Computed values

| formula | symmetry | system | method | result | observed |
|---|---|---|---|---|---|
| UN | P63/mmc | no spin | r2SCAN | mass density 14.58 g/cc; E_coh 6.14 eV per atom; density of states at the Fermi energy 1.116 per eV per atom | UN (Fm-3m): density 14.3 g/cm³ (theoretical density), cohesive energy 1286 kJ/mol (heats of formation) |
| NdScN2 | R-3m | - | PBE | mass density 6.30 g/cc; density of states at the Fermi energy 0.04 per eV per atom | - |